Calculated properties

Rb2(N3)Br (I4/mmm) by DD-RSH-CAM with spin-orbit coupling -> calculated smallest vertical gap relative to the band gap Eg, both from DD-RSH-CAM 0.00 eV
Na2SnO2 (sodium stannite) (C2/c) by DD-RSH-CAM with spin-orbit coupling -> calculated smallest vertical gap relative to the band gap Eg, both from DD-RSH-CAM 0.31 eV
SrCaAs2 (P-62m) by DD-RSH-CAM with spin-orbit coupling -> calculated smallest vertical gap relative to the band gap Eg, both from DD-RSH-CAM 0.90 eV
Ca2SnS4 (Ama2) by DD-RSH-CAM with spin-orbit coupling -> calculated smallest vertical gap relative to the band gap Eg, both from DD-RSH-CAM 0.09 eV
InSbO4 (indium antimonate) (I4_1md) by DD-RSH-CAM with spin-orbit coupling -> calculated smallest vertical gap relative to the band gap Eg, both from DD-RSH-CAM 0.00 eV
TlSmSe2 (R-3m) by DD-RSH-CAM (remark: 4f levels left out) -> calculated smallest vertical gap relative to the band gap Eg, both from DD-RSH-CAM 0.83 eV
NaHSe (sodium hydroselenide) (P2_1/m) by DD-RSH-CAM with spin-orbit coupling -> calculated smallest vertical gap relative to the band gap Eg, both from DD-RSH-CAM 0.00 eV
La4(BH4)2(BO3)3(OH) (C2) by DD-RSH-CAM with spin-orbit coupling -> calculated smallest vertical gap relative to the band gap Eg, both from DD-RSH-CAM 0.27 eV
CaMg2Sb2 (P-3m1) by DD-RSH-CAM with spin-orbit coupling -> calculated smallest vertical gap relative to the band gap Eg, both from DD-RSH-CAM 0.71 eV
RbAgTe (Pnma) by DD-RSH-CAM with spin-orbit coupling -> calculated smallest vertical gap relative to the band gap Eg, both from DD-RSH-CAM 0.00 eV
NaSmSe2 (R-3m) by DD-RSH-CAM (remark: 4f levels left out) -> calculated smallest vertical gap relative to the band gap Eg, both from DD-RSH-CAM 0.93 eV
LiCaP (P6_3/mmc) by DD-RSH-CAM -> calculated smallest vertical gap relative to the band gap Eg, both from DD-RSH-CAM 0.49 eV